| Formula | Case | Method | Remark | Result |
|---|---|---|---|---|
| bare hexagonal La2O3(0001) | surface O atom (bonded to 4 La; 1.1 Å below the adsorbate-free surface's top heavy atom) beside reacted SiHCl3 (split into Cl2HSi (on La and O) and Cl (on La)), coverage 0.83 per nm² | r2SCAN ΔSCF on r2SCAN+rVV10 geometries | its lab check passed, but had no case like this; the substrate's O line converged slowly; other products may be lower | initial-state part of the O 1s shift (relative to the substrate's own line) -0.34 eV |
| pristine MgO(100) | O atom (bonded to C, and to Mg of the surface; one of 2 alike) of intact adsorbed CoCp(CO)2, coverage 0.71 × 10¹⁴ cm⁻² | r2SCAN ΔSCF on r2SCAN+rVV10 geometries | its lab check passed, but had no case like this | initial-state part of the O 1s shift (relative to the substrate's own line) 4.76 eV |
| germanium (100) surface in the 2×1 reconstruction with one chlorine atom bonded to each dimer atom | O atom (in O4Ru; bonded to Ru) of reacted RuO4 (inserted into a surface bond), coverage 0.78 × 10¹⁴ cm⁻² | r2SCAN ΔSCF on r2SCAN+rVV10 geometries | not checked against measurements; other products may be lower | initial-state part of the O 1s shift (relative to O bonded to Ru in gaseous RuO4) -0.03 eV |
| OH-terminated m-ZrO2(-111) (4.5 bridging OH nm⁻²) | O atom (in C9H17N2O3Zr; bonded to 2 O) of the adsorbed product of the step O-Zr(C5H5)(NMe2)2* + O3 → O-Zr(C5H5)(NMe2)(NMeCH2-OOOH)* (earlier: ZrCp(NMe2)3 binds at O-H and loses NMe2 as HNMe2), coverage 0.75 × 10¹⁴ cm⁻² | r2SCAN ΔSCF on r2SCAN+rVV10 geometries | its lab check passed, but had no case like this; the product may have lower forms | initial-state part of the O 1s shift (relative to the substrate's own line) 4.21 eV |
| amorphous SiO2 surface with OH at an areal density of 4.1 nm⁻² | surface O atom (bonded to Si; accepting an H bond from O; 0.7 Å below the adsorbate-free surface's top heavy atom) beside intact adsorbed OH, coverage 0.69 × 10¹⁴ cm⁻² | r2SCAN ΔSCF on r2SCAN+rVV10 geometries | its lab check passed, but had no case like this; one small patch, and a learned potential made the glass; the surface is metastable, as it has a lower form; a bond of the surface opens; about the mean of a spin-split line | initial-state part of the O 1s shift (relative to the substrate's own line) 1.02 eV |
| nitrided SiO2 on Si0.75Ge0.25(110) strained in-plane to match Si | O atom (bonded to 2 Si at 1.61 to 1.64 Å with an angle of 159°; 3.1 Å from the defect's centre; 0.7 Å into the amorphous SiO2 from the interface) at a Si dangling bond (backed by two Si and one Ge) (charge 0; spin moment 1 μB; 0.7 Å into the Si0.75Ge0.25 from the interface) in a stack | PBEsol ΔSCF on HSE06 geometries | atoms' shifts narrowly missed their lab check; one small model of the interface | initial-state part of the O 1s shift (relative to the same atom without the defect) -0.02 eV; final-state (screening) part of the O 1s shift (relative to the same atom without the defect) -0.02 eV |
| HfO2 (monoclinic, (001) orientation) on SiO2 (amorphous) | O atom (bonded to 1 Si at 1.62 Å and 2 Hf at 2.19 to 2.23 Å; 2.3 Å from the defect's centre; at the interface) at an O vacancy (charge +1; spin moment 1 μB; 0.7 Å into the monoclinic HfO2 from the interface) in a stack | PBEsol ΔSCF on HSE06 geometries | atoms' shifts narrowly missed their lab check; one small model of the interface | initial-state part of the O 1s shift (relative to the mean line inside the monoclinic HfO2 without the defect) 0.75 eV; final-state (screening) part of the O 1s shift (relative to the mean line inside the monoclinic HfO2 without the defect) 0.62 eV |
| HfO2(-111) (monoclinic, hydroxylated, 2.3 terminal OH nm⁻² + 2.3 bridging OH nm⁻²) | O atom (bonded to C, and to Hf of the surface; one of 3 alike) of intact adsorbed dicobalt hexacarbonyl tert-butylacetylene, coverage 0.76 × 10¹⁴ cm⁻² | r2SCAN ΔSCF on r2SCAN+rVV10 geometries | not checked against measurements | initial-state part of the O 1s shift (relative to O bonded to C in gaseous CCTBA) 0.89 eV |
| structural model 3 of SiO2 on (001)-oriented Si | O atom (bonded to 2 Si at 1.62 to 1.64 Å with an angle of 146°; 4.3 Å from the defect's centre; 0.5 Å into the amorphous SiO2 from the interface) at a Si vacancy with added 2 H (charge -1; spin moment 1 μB; 3.4 Å into the Si from the interface) in a stack | PBEsol ΔSCF on HSE06 geometries | atoms' shifts narrowly missed their lab check; one small model of the interface | initial-state part of the O 1s shift (relative to the same atom without the defect) -0.29 eV; final-state (screening) part of the O 1s shift (relative to the same atom without the defect) 0.00 eV |